First-principles data

TaInTlKSe₄ (space group I222, orthorhombic) was studied in N12, where its bulk modulus equals 18 GPa.
Within DFT-LDA, MgSnSeO6 (space group P312) is found to have a bulk modulus of 135 GPa.
Pb₂Si₅C (space group Cmm2, orthorhombic) was studied in PET-OMat-S (machine-learned potential), where its bulk modulus equals 66 GPa.
Pt₂MgSrSi₂ (space group P-3m1, trigonal) was studied in hybrid DFT (HSE06), where its bulk modulus equals 98 GPa.
Within MACE-MPA-0 (machine-learned potential), InMgCaNaBr₆ (space group R3, rhombohedral) is found to have a bulk modulus of 22 GPa.
Mg3SnS4 (space group P4/mmm) was studied in DFT (PBEsol), where its bulk modulus equals 71 GPa.
TiW₃NbC₅ (space group P3m1, trigonal) was studied in DFT (PBEsol), where its bulk modulus equals 339 GPa.
Al₂Pt₃Mo (space group P4/mmm, tetragonal) was studied in hybrid DFT (HSE06), where its bulk modulus equals 239 GPa.
CuTi₂As₄ (space group P-4m2, tetragonal) was studied in DFT (PBEsol), where its bulk modulus equals 116 GPa.
Ni₃PtSi₂ (space group P4mm, tetragonal) was studied in MACE-MPA-0 (machine-learned potential), where its bulk modulus equals 190 GPa.
Within rVV10, HfZrS3Se (space group Pm) is found to have a bulk modulus of 38 GPa.
ScRbO₂ (space group I-42d, tetragonal) was studied in MACE-MPA-0 (machine-learned potential), where its bulk modulus equals 50 GPa.